Relaxed structures from a DFT study of the reaction AlH3(N(CH3)3)* → AlH2(N(CH3)3)* + H* on Al/Ir-terminated IrAl(110) precovered with 9.8 F per nm²

They can include metastable forms and reference structures, such as a clean host or a free molecule. Learned potentials proposed many of the starting structures, and made any amorphous part.

A slab (Al32F10Ir32), relaxed in rev-vdW-DF2 with the first 32 atoms held:
74
Lattice="10.4141 0 0 -3.4714 9.8185 0 0 0 25" pbc="T T F"
Ir 0.868 1.227 6
Al 3.471 1.227 6
Ir 6.075 1.227 6
Al 8.678 1.227 6
Al 0 3.682 6
Ir 2.603 3.682 6
Al 5.207 3.682 6
Ir 7.81 3.682 6
Ir -0.868 6.136 6
Al 1.736 6.136 6
Ir 4.339 6.136 6
Al 6.943 6.136 6
Al -1.736 8.591 6
Ir 0.868 8.591 6
Al 3.471 8.591 6
Ir 6.075 8.591 6
Al 0 0 8.126
Ir 2.603 0 8.126
Al 5.207 0 8.126
Ir 7.81 0 8.126
Ir -0.868 2.455 8.126
Al 1.736 2.455 8.126
Ir 4.339 2.455 8.126
Al 6.943 2.455 8.126
Al -1.736 4.909 8.126
Ir 0.868 4.909 8.126
Al 3.471 4.909 8.126
Ir 6.075 4.909 8.126
Ir -2.603 7.364 8.126
Al 0 7.364 8.126
Ir 2.603 7.364 8.126
Al 5.207 7.364 8.126
Ir 6.072 8.59 10.142
Ir 0.887 1.249 10.225
Al 3.488 1.215 10.186
Al 8.7 1.216 10.215
Al -0.029 3.698 10.226
Ir 2.574 3.7 10.237
Al 5.218 3.697 10.229
Ir 7.79 3.673 10.217
Al 1.726 6.145 10.193
Ir 4.299 6.141 10.204
Al 6.938 6.118 10.22
Ir -0.92 6.173 10.212
Ir 0.876 8.597 10.212
Ir 6.12 1.188 10.299
Al -1.749 8.632 10.269
Al 3.488 8.576 10.303
Ir 4.292 2.474 12.128
Ir 2.606 0.114 12.21
Ir 9.414 2.55 12.176
Ir 0.689 5.032 12.16
Ir 5.875 5.119 12.192
Ir 2.37 7.406 12.213
Ir 7.473 7.537 12.164
Ir 4.687 9.704 12.235
Al -0.319 7.342 12.517
Al 1.68 2.481 12.572
Al 6.953 2.713 12.608
Al 3.41 4.833 12.639
Al 5.489 0.062 12.723
Al 4.984 7.301 13.259
Al -3.232 9.785 13.389
F 6.37 1.438 13.815
F 2.135 3.879 13.771
Al -1.323 4.637 13.779
F 0.469 1.805 13.859
F 7.293 4.228 13.925
F 3.361 6.16 13.905
F -1.491 6.486 13.896
F 0.763 9.668 13.943
F 5.238 7.639 14.875
F -2.902 9.275 14.943
F -0.693 4.21 15.255
